First-principles data

Within PET-MAD-S 1.6 (machine-learned potential), a freestanding sheet of In₄Ga₂Se₃S₃ is found to have an enthalpy of mixing from the two-dimensional end members In₂GaSe₃ and In₂GaS₃ of the same structure type of 6.991 meV atom⁻¹.